We ran GGA-PBEsol on Sr₅N₂Se₂ in C2/m and found that its hole effective mass (harmonic mean over directions) is 1.461 m_e, its modulus of rigidity (Hill average) is 22.93 GPa, its aggregate Young's modulus Y (VRH) is 59.34 GPa, its highest phonon frequency at q = 0 for the cell used in the calculation is 365.6 cm⁻¹, its ν_H is 0.294 and its longitudinal sound velocity v_l (polycrystalline) is 4.193 km/s.
When Ge incorporated on the In sublattice in Mg₂Ni₃In₃ in P6₃/mcm (site fraction 1/12) is calculated with r²SCAN, the substitution energy E_sub is -0.1 eV.
We ran HSE06+D3 on Re₂SSe₂Te in P1̄ and found that its volume is 21 Å³/atom.
We ran r²SCAN on a neutral Pt vacancy defect (site 2 of 4) in V₂Pt₉Ag in P4/mmm (calculated in a cell of 24 atoms) and found that its density of states within about 0.4 eV of the Fermi energy is 0.839 states/eV per atom, its near-E_F spin polarization is 29.40 %, its cell spin magnetic moment is 4.071 μ_B and its maximum site-projected spin moment is 1.419 μ_B.
We ran r²SCAN on Co4NiAl5 in P4/mmm and found that its formation energy per atom is -0.6 eV/atom.
We ran GGA-PBEsol on Ta substituting for Ge in Ni2Ge in P63/mmc (1 in 12) and found that its density of states within about 0.4 eV of the Fermi energy is 0.559 states/eV per atom.
We ran vdW-DF3-opt2 on Zr₈ZnO₉ in R3 (well-separated dopants) and found that its density of states within about 0.4 eV of the Fermi energy is 0.372 states/eV per atom.
We ran PET-OMat-S (machine-learned potential) on a neutral Hf vacancy defect in Hf₂CoNi₃Si₄ in P4̄m2 (vs. pure elements, 40 atoms/cell) and found that its formation enthalpy is 3.7 eV.
When CaBiO₂I in I4mm is calculated with HSE, the theoretical widest band gap in the vicinity of the Fermi level is 2.824 eV and the theoretical energy gap between occupied and unoccupied states is 2.824 eV.
When a neutral Cd vacancy defect (site 1 of 3) in MgCdSe₂ in P3m1 (vs. pure elements, 48 atoms/cell) is calculated with r²SCAN+D3(BJ)+SOC (remark: doubtful: it includes the strain energy of another functional's geometry), the formation enthalpy is 4.0 eV.
When a neutral Hg-on-Cd antisite (next to 3 S and 1 Te) in Cd₄HgS₃Te₂ in Cm (calculated in a cell of 30 atoms) is calculated with PBEsol0, the theoretical widest band gap in the vicinity of the Fermi level is 0.898 eV and the theoretical energy gap between occupied and unoccupied states is 0.898 eV.
We ran r²SCAN+SOC on a neutral Ta-on-Nb antisite in Ta₂NbW₃ in Cmmm (calculated in a cell of 36 atoms) and found that its density of states within about 0.4 eV of the Fermi energy is 0.732 states/eV per atom.
We ran HSE on the (110) surface of TaNbNi in Fmmm (8.4 Å film) and found that its electron work function is 4.1 eV.
When Pd incorporated on the Sn sublattice in chalcopyrite ZnSnAs₂ (site fraction 1/8) is calculated with r²SCAN, the theoretical energy gap between occupied and unoccupied states is 0.000 eV.
When Zr substituting for La in La2Cu2O5 in P42/m (1 in 8) is calculated with r²SCAN, the substitution energy E_sub is 0.0 eV.
We ran PET-OMat-S (machine-learned potential) on Ba₄Pd₄LiAg₃Zn₄ in R3m and found that its K_0 is 41 GPa.
When a sheet of Pt3S2Se4 is calculated with LDA, the electron affinity χ is 4.7 eV.
When the (110) face of Sc₂Ag₃ in I4/mmm (4.9 Å thick) is calculated with HSE, the electron work function is 3.7 eV.
We ran MACE-MPA-0 (machine-learned potential) on Sr₂Ca₂In₂N in I4₁/amd and found that its K_0 is 39 GPa.
When a neutral In vacancy defect (10-fold site) in Ba₃In₅ in P6₃/mmc (calculated in a cell of 32 atoms) is calculated with HISS, the density of states within about 0.4 eV of the Fermi energy is 0.433 states/eV per atom.
We ran GGA-PBEsol on the (100) face of MnPdNiGa in I4̄m2 (5.7 Å thick) and found that its electron work function is 4.4 eV.
When MgScIrNi in F4̄3m is calculated with PET-OMat-S (machine-learned potential) (remark: without LO-TO splitting), the highest phonon wavenumber at q = 0 (without LO–TO splitting) is 304 cm⁻¹.
We ran GGA-PBEsol on Ta₅W₃ in Im3̄m and found that its formation energy per atom is -0.1 eV/atom.
We ran r²SCAN+rVV10 on Pb incorporated on the In sublattice in 2H-InAs (site fraction 1/24) (remark: doubtful) and found that its cell spin magnetic moment is 0.250 μ_B and its maximum site-projected spin moment is 0.029 μ_B.